{"formula": "clean (-111) face of HfO2 in the monoclinic phase", "case": "surface Hf atom (bonded to 5 O, and to 2 F of the adsorbate; 0.4 Å below the adsorbate-free surface's top heavy atom) beside reacted XeF2 (split into Xe (on Hf) and 2 × F (on Hf)), coverage 0.76 per nm²", "xc": "r2SCAN+rVV10", "remark": "other products may be lower", "length of the shortest hafnium–oxygen bond [Å]": 1.99, "distance from Hf to its farthest bonded O neighbor [Å]": 2.51, "closest Hf–F contact distance to the adsorbate [Å]": 1.90, "distance from Hf to its farthest bonded F neighbour in the adsorbate [Å]": 2.37}
{"formula": "aqueous conversion of [TiO(C2H4NO2)(OH)2(H2O)]⁻ (distorted octahedral, singlet, ligand bound by 1 amine N and 1 carboxyl O) to [TiO(C2H4NO2)(OH)2]⁻ (square pyramidal, singlet, ligand bound by 1 amine N and 1 carboxyl O)", "case": "balanced by liquid water; ligand, in any protonation state: glycinate", "xc": "PBE0-D3(BJ)/SMD//B3LYP-D4 with no outer waters", "remark": "not checked against measurements", "standard ΔG at 25 °C [kJ mol⁻¹]": -10.6}
{"formula": "bare RuAl(110)", "case": "B atom (bonded to 4 H and B, and to Ru of the surface) of intact adsorbed B2H6, coverage 1.00 per nm²", "xc": "PBEsol ΔSCF on r2SCAN+rVV10 geometries", "remark": "its lab check passed, but had no case like this; at best metastable, as a reacted form is lower", "B 1s core-electron binding energy (CEBE) from EF on a scale anchored to one measured line [eV]": 190.04}
{"formula": "second transition state in the aqueous cleavage of the Si-O bond of SiF2-O in the ring SiF2O(SiH2O)2 (a cluster model of strained SiO2) by F⁻", "case": "3 further explicit waters, etchant at 1 mol/L, associative path; at this point: Si-O forms", "xc": "B3LYP-D4/C-PCM", "Si–O(leaving group) distance [Å]": 1.720, "imaginary-mode frequency νi (magnitude) [1/cm]": 84, "Si-O distance (forming bond) [Å]": 3.055, "attack angle relative to the bond to the leaving group [°]": 81}
{"formula": "a parallel bilayer of GaSe-type AlS on H-MoTe2 in AbA AbbA stacking", "case": "sites lettered from the bottom, anions in capitals, strained to a common lattice", "xc": "HSE06-D3(BJ) on r2SCAN+rVV10 geometries", "remark": "not checked against measurements; sensitive to the layer spacing, which this method didn't relax", "energy relative to AbA BccB stacking [meV per unit cell]": 113.25}
{"formula": "clean Si(001)-2×1, with its top layer of Sb", "case": "reaction Sn (adatom) + Sb (top layer) → Sn (top layer) + Sb (adatom) (incorporation of an adatom), 2.36 nm² cell", "xc": "r2SCAN+rVV10", "remark": "not checked against measurements; includes a rearrangement of the surface", "incorporation energy (negative if favourable) [eV]": 0.63}
{"formula": "(2×1)-reconstructed Si(100) carrying one H on every dimer atom", "case": "etch step (*Si)2(*SiH)SiH + MeOH(g) → (*Si)2(*SiH)Si(OCH3) + H2(g) (MeOH replacing H), 1.18 nm² cell", "xc": "RPBE//r2SCAN+rVV10", "remark": "not checked against measurements", "energy of adsorption before the reaction step (negative if bound) [eV]": 0.20, "overall reaction energy, separated reactants to separated products [eV]": -0.31, "reaction energy from the separated reactants to the adsorbed products, before desorption [eV]": -0.27, "energy of the desorbed gaseous product relative to its adsorbed state [eV]": -0.04}
{"formula": "HfO2/SiO2/(001) Si heterostructure", "case": "O atom (bonded to 1 Si at 1.64 Å and 1 As at 1.83 Å with an angle of 147°; bonded to the added As; at the Si/SiO2 interface at the channel's upper face) at a Si dangling bond (backed by two Si and one O) with As in place of the Si (charge 0; 0.5 Å into the Si from the Si/SiO2 interface at the channel's upper face) in a stack", "xc": "PBEsol ΔSCF on HSE06 geometries", "remark": "atoms' shifts narrowly missed their lab check; one small model of the interface", "O 1s XPS chemical shift from the mean line inside the amorphous SiO2 on the top face of the channel in the defect-free stack [eV]": -1.49, "initial-state part of the O 1s shift (relative to the mean line inside the amorphous SiO2 on the channel's upper face without the defect) [eV]": -0.03, "final-state (screening) part of the O 1s shift (relative to the mean line inside the amorphous SiO2 on the channel's upper face without the defect) [eV]": -1.46}
{"formula": "rock-salt TaC", "sg": "Fm-3m", "case": "Mg on Ta's site", "xc": "DFT (PBEsol)", "remark": "not checked against measurements", "defect relaxation volume [Å³]": -0.2, "biaxial strain coefficient of the formation energy, (001) plane, tensile strain positive [meV/%]": 7, "∂E_form/∂ε for [100] uniaxial loading with free lateral relaxation, tensile strain positive [meV/%]": 3}
{"formula": "5-atom Mo cluster on TiN(111) terminated by a complete NH layer at the positions of the next N layer", "case": "lowest flat-lying form", "xc": "r2SCAN+rVV10", "remark": "an idealized termination", "minimum Mo-Mo interatomic distance in the cluster [Å]": 2.08, "distance to the nearest surface N atom [Å]": 2.02, "sum of the Bader charges of the cluster atoms [e]": 2.50, "cluster-projected net spin moment, Hirshfeld scheme [μB]": 0.1, "adhesion energy from a single-point free-cluster reference at the supported geometry (positive if bound) [eV]": 5.02}
{"formula": "amorphous InGaZnO_x (In/Ga/Zn molar ratio 3/1/2)", "case": "In atom (bonded to 5 O; 2.65 Å from the defect) at an O vacancy (charge +2; the missing O was bonded to 3 In and 1 Zn; nearest metals Zn at 1.9 Å, In at 1.9 Å, In at 2.6 Å, In at 2.9 Å and In at 3.0 Å)", "xc": "r2SCAN meta-GGA", "remark": "not checked against measurements; a learned potential made the glass; without the cell's charged background, about 0.2 eV higher per unit of positive charge; with the core hole its sign may differ", "initial-state In 1s core-level shift (CLS) from the mean In binding energy in the defect-free film [eV]": 0.26, "change in the atom's initial-state In 1s binding energy on introducing the defect [eV]": 0.02}
{"formula": "gaseous RhO2", "case": "name: rhodium dioxide", "xc": "r2SCAN-D4//ωB97X-D3(BJ)", "remark": "not checked against measurements", "vertical EA [eV]": 2.42, "adiabatic electron affinity Eea [eV]": 2.53}